Calculated properties

| compound | symmetry | system | functional | remark | result |
|---|---|---|---|---|---|
| a-Al0.9Y0.1O1.5/4H-SiC insulator-semiconductor interface | - | - | r2SCAN | a learned potential made the glass | volumetric mass density of the gate dielectric 3.251 g/cm³; relative permittivity of the insulating film at optical frequencies 2.806 |
| monoclinic CuSi2P3 | No. 9 | Cu antisite on the Si site, position 4a, x/a = 0.01, y/b = 0.25, z/c = 0.5 | DD-RSH-CAM | - | acceptor level (0/−) above Ev 0.05 eV; acceptor level (0/−) below Ec 0.87 eV |